First-principles data

| crystal | theory | remark | energy of the substitutional Ga above the most stable state of Ga there [eV] | energy of the pair of substitutional Ga and a vacancy on Al sites above the most stable state of Ga there [eV] |
|---|---|---|---|---|
| Ga lattice diffusion in face-centred cubic Al | PBEsol | the same calculation in r2SCAN missed its lab check | 0.00 | 0.69 |